open-framework elemental silicon (Si24), +1% biaxial strain in the (010) plane, other dimensions held; hybrid DFT (HSE06); mean distance to the nearest neighbour 2.350 Å; shortest distance from Si to its first shell of neighbours 2.342 Å; longest distance from Si to its first shell of neighbours 2.388 Å
Zr2NbMo5 (C2/m), on the lattice of Ti2NbMo5; DFT (r2SCAN); mean distance to the nearest neighbour 2.712 Å; mean distance from the Zr site to its 14 nearest neighbours 2.928 Å
Y2La2O (P4/mmm), on the lattice of Y2Sc2O; DFT-PBEsol; mean distance to the nearest neighbour 2.492 Å; mean distance from the La site to its first shell of neighbours 3.168 Å
CdZn3S3Te (Cm), +3% uniaxial strain along [100], other dimensions held; hybrid DFT (HSE06); mean distance to the nearest neighbour 2.453 Å; shortest distance from Te to its first shell of neighbours 2.591 Å; longest distance from Te to its first shell of neighbours 2.737 Å
BeCdSeTe (Pmm2), +1.5% uniaxial strain along [001], other dimensions held; DFT (r2SCAN); mean distance to the nearest neighbour 2.459 Å; shortest distance from Te to its first shell of neighbours 2.479 Å; longest distance from Te to its first shell of neighbours 2.479 Å
KLuO2 (P63/mmc), +2.25% shear strain between [1-100] and [11-20]; hybrid DFT (HSE06); mean distance to the nearest neighbour 2.376 Å; shortest distance from Lu to its first shell of neighbours 2.249 Å; longest distance from Lu to its first shell of neighbours 2.274 Å
VCu3 (I4/mmm), on the lattice of VNi3; DFT (r2SCAN); mean distance to the nearest neighbour 2.467 Å; mean distance from the Cu site to its 12 nearest neighbours 2.486 Å
PbHgS2 (Amm2), on the lattice of PbSnS2; r2SCAN+rVV10; mean distance to the nearest neighbour 2.691 Å; mean distance from the Hg site to its first shell of neighbours 2.540 Å
tin dichloride (SnCl2) (P212121), on the lattice of GeCl2; rVV10; mean distance to the nearest neighbour 2.742 Å; mean distance from the Sn site to its 6 nearest neighbours 2.828 Å
LuGaO3 (R32), on the lattice of ScGaO3; DFT (r2SCAN); mean distance to the nearest neighbour 1.987 Å; mean distance from the Lu site to its 6 nearest neighbours 2.160 Å
Ti4Pt4In2BiSb (I-4), +4.5% uniaxial strain along [110], other dimensions held; DFT (r2SCAN); mean distance to the nearest neighbour 2.686 Å; shortest distance from Sb to its first shell of neighbours 2.689 Å; longest distance from Sb to its first shell of neighbours 2.715 Å
InSbNAs (R3m), on the lattice of InGaNAs; DFT (r2SCAN); mean distance to the nearest neighbour 2.249 Å; mean distance from the Sb site to its first shell of neighbours 2.237 Å
Ca2Ag8ZnHg (P-6m2), on the lattice of Sr2Ag8ZnHg; DFT-PBEsol; mean distance to the nearest neighbour 2.837 Å; mean distance from the Ca site to its 18 nearest neighbours 3.511 Å
InAl4P2Sb3 (R3m), on the lattice of InAl4P2As3; DFT (r2SCAN); mean distance to the nearest neighbour 2.412 Å; mean distance from the Sb site to its 4 nearest neighbours 2.538 Å
LiTiNO (P-6m2), on the lattice of LiHfNO; DFT (r2SCAN); mean distance to the nearest neighbour 2.083 Å; mean distance from the Ti site to its 5 nearest neighbours 2.085 Å
Ba2CuZnGe2 (P-6m2), on the lattice of Ba2CuZnSn2; DFT (r2SCAN); mean distance to the nearest neighbour 2.970 Å; mean distance from the Ge site to its 3 nearest neighbours 2.654 Å
Ti4Al3 (P6/mmm), +3% shear strain between [1-100] and [0001]; DFT (r2SCAN); mean distance to the nearest neighbour 2.564 Å; shortest distance from Al to its first shell of neighbours 2.574 Å; longest distance from Al to its first shell of neighbours 2.920 Å
BaNi3 (R-3m), +2% uniaxial strain along [0001], other dimensions held; DFT (r2SCAN); mean distance to the nearest neighbour 2.507 Å; shortest distance from Ba to its first shell of neighbours 2.926 Å; longest distance from Ba to its first shell of neighbours 2.926 Å
Sr4Mg2BiAsSb2 (Pm), on the lattice of Ba4Mg2BiAsSb2; DFT-PBEsol; mean distance to the nearest neighbour 3.022 Å; mean distance from the Sr site to its first shell of neighbours 3.657 Å
Sr2MgZn (P4/mmm), +3.38% shear strain between [100] and [001]; DFT (r2SCAN); mean distance to the nearest neighbour 3.397 Å; shortest distance from Sr to its first shell of neighbours 3.328 Å; longest distance from Sr to its first shell of neighbours 3.937 Å
lutetium digermanate (Lu2Ge2O7) (C2/m), on the lattice of Sc2Ge2O7; hybrid DFT (HSE06); mean distance to the nearest neighbour 1.788 Å; mean distance from the Lu site to its 6 nearest neighbours 2.164 Å
La2NiZn (Amm2), +3% biaxial strain in the (001) plane, other dimensions held; DFT (r2SCAN); mean distance to the nearest neighbour 2.802 Å; shortest distance from Ni to its first shell of neighbours 2.666 Å; longest distance from Ni to its first shell of neighbours 3.272 Å
CaLaS2 (R-3m), on the lattice of CaYS2; DFT (r2SCAN); mean distance to the nearest neighbour 2.768 Å; mean distance from the La site to its 6 nearest neighbours 2.858 Å
Ga5P4Sb (Imm2), on the lattice of In5P4Sb; DFT (r2SCAN); mean distance to the nearest neighbour 2.565 Å; mean distance from the Ga site to its 4 nearest neighbours 2.614 Å
CaPb2SnTe4 (P4/mmm), on the lattice of SrPb2SnTe4; DFT (r2SCAN); mean distance to the nearest neighbour 3.267 Å; mean distance from the Ca site to its 6 nearest neighbours 3.278 Å
pentacopper silicide (Cu5Si) (R32), on the lattice of Cu5Ge; DFT (r2SCAN); mean distance to the nearest neighbour 2.561 Å; mean distance from the Si site to its 12 nearest neighbours 2.568 Å
KRbAl2Se4 (Pm), on the lattice of KRbAl2S4; DFT (r2SCAN); mean distance to the nearest neighbour 2.607 Å; mean distance from the Se site to its 2 nearest neighbours 2.367 Å
Pb5C4Ge (I-4m2), +1% biaxial strain in the (001) plane, other dimensions held; DFT (r2SCAN); mean distance to the nearest neighbour 2.375 Å; shortest distance from C to its first shell of neighbours 2.331 Å; longest distance from C to its first shell of neighbours 2.356 Å
TaCo2As2 (P-3m1), on the lattice of TaCo2P2; DFT (r2SCAN); mean distance to the nearest neighbour 2.235 Å; mean distance from the As site to its 4 nearest neighbours 2.174 Å
cadmium(II) selenide (CdSe) (P42/mnm), on the lattice of CdS; DFT (r2SCAN); mean distance to the nearest neighbour 2.513 Å; mean distance from the Se site to its 4 nearest neighbours 2.551 Å
YSeCl (F-43m), on the lattice of LaSeCl; hybrid DFT (HSE06); mean distance to the nearest neighbour 3.037 Å; mean distance from the Y site to its 8 nearest neighbours 3.037 Å
Cd2AgZn (P4mm), on the lattice of Au2AgZn; DFT (r2SCAN); mean distance to the nearest neighbour 2.723 Å; mean distance from the Cd site to its first shell of neighbours 2.945 Å